Simulation summary

| formula | space group | method | remark | ΔH_f [eV per atom] |
|---|---|---|---|---|
| FeMnNi3 | Imm2, #44 | HSE06 hybrid DFT | doubtful: it includes the strain energy of another functional's geometry | -0.09 |
| MgNbFe2 | Fm-3m | TPSS | doubtful: it includes the strain energy of another functional's geometry | 0.25 |
| Ge4Sn3Se2Te5 | R3m, #160 | r2SCAN meta-GGA | doubtful: it includes the strain energy of another functional's geometry | -0.13 |
| Ir2PtNi | I-4m2, #119 | MACE-MPA-0 (machine-learned potential) | - | 0.03 |
| Rh4AgCu | Amm2 | HSE06 hybrid DFT | - | 0.24 |
| Pb3Hg2S4Te | R3m, #160 | DFT-LDA | doubtful: it includes the strain energy of another functional's geometry | -0.36 |
| La5TlSe4 | I4/m, #87 | r2SCAN meta-GGA | - | -1.93 |
| CaAgAuGeS4 | C2 | HSE06 hybrid DFT | doubtful: it includes the strain energy of another functional's geometry | -0.73 |
| BaPb2Te3 | P-3m1 | r2SCAN meta-GGA | - | -1.02 |
| Zn3CdS2Se2 | R-3m, #166 | r2SCAN meta-GGA | - | -0.60 |
| GaSc3N3As | P3m1, #156 | DFT-LDA | - | -1.19 |
| SrSn2Se3 | Immm, #71 | OFR2 | - | -0.99 |
| Cs2HfClBr5 | I4mm, #107 | DFT-LDA | doubtful: it includes the strain energy of another functional's geometry | -2.02 |
| Y2HfScZn12 | P-6m2, #187 | MACE-MPA-0 (machine-learned potential) | - | -0.28 |
| Bi3SbSe3 | P2_1/m, #11 | r2SCAN meta-GGA | - | -0.24 |
| Ga5Al2P4Sb3 | R3m, #160 | DFT-LDA | doubtful: it includes the strain energy of another functional's geometry | -0.21 |